With HSE06, we obtain for K2CaV2O7 in P-1, triclinic a high-frequency dielectric constant ε∞ of 2.90, a refraction index of 1.70, a refractive index anisotropy (Δn) of 0.018, a below-gap reflectance of 0.068 and an electronic dipole polarizability of 17.8 Å³ per formula unit. With r²SCAN, we obtain for half-Heusler ScNiBi in F-43m a high-frequency dielectric constant ε∞ of 19.6, a phonon contribution to the static permittivity of 4.12, a refraction index of 4.42, a refractive index anisotropy (Δn) of 0.000, a below-gap reflectance of 0.398 and an electronic dipole polarizability of 12.3 Å³ per formula unit.